B3LYP-D4/C-PCM with no outer waters gives [Ga(C2H3N3)2(H2O)4]³⁺ in aqueous solution (octahedral, singlet, ligand bound by 2 ring N, protonated at ring N ×2; ligand, in any protonation state: 1,2,4-triazole) an O–H distance for the bond involving the most positive hydrogen atom of 0.974 angstrom, a zero-point energy of 592.5 kJ/mol and a coordination number of the Ga center of 6.